Al2Cu (P-3m1), neutral H interstitial, under +2% of biaxial strain in the (0001) plane ({111} on the underlying cubic axes), 27-atom cell / PBEsol / N(E) within ~0.4 eV of EF: 0.274 states/eV per atom